Simulation summary

formula	space group	system	theory	result
Hf2SnSiO8	No. 35	-0.75% biaxial strain in the (010) plane	PBE	longest O bond length in the first coordination shell 2.110 angstrom; (010) out-of-plane strain 0.334 %
Mg7CuO8	P2/m	-	PET-OMat-S (machine-learned potential)	mean atomic volume 9.7 A^3/atom